According to r2SCAN+rVV10, monoclinic Bi3AsTe3 (P21/m) has a B_0 of 29 GPa.
According to r²SCAN, rhombohedral TiV3C4 (titanium vanadium carbide) (R-3m) (spin-orbit: if heavy) has an α²F-weighted log-average phonon energy from r2SCAN, including any correction for SOC of 29.5 meV, a clean-limit London penetration depth (r2SCAN, with any spin-orbit correction) of 56 nm, a r2SCAN superconducting coherence length in the clean limit, including any spin-orbit correction of 19 nm, a r2SCAN Fermi-surface spread of the superconducting gap Δ_k, including any spin-orbit correction of 63 % and an electron–phonon coupling constant times mean square phonon energy (r2SCAN, including any spin–orbit correction) of 1399 meV².
According to r2SCAN's bands fitted to HSE06's (with spin-orbit coupling), HgZnGeTe4 (I-4) (temperature: 600, bands: hse06, carriers: electrons, doping: 19) has a HSE06 band gap of the underlying bands, including spin–orbit coupling of 0.70 eV.
At the r²SCAN level, the (021) surface of Pd2Cu11Zn7 (Pmmm) shows a vacuum work function of 4.78 eV.